Simulation summary

| compound | system | method | remark | new C–Pb bond length in the product [Å] |
|---|---|---|---|---|
| PbF2 (β polymorph), (111) surface | ligand transfer F* + Si(CH3)4 → CH3* + SiF(CH3)3, which hands CH3 to a top Pb atom (originally bonded to 7 F), 1.35 nm^2 surface supercell | r²SCAN+rVV10 | a surface atom is also pulled from its site; may include a rearrangement of the surface | 2.31 |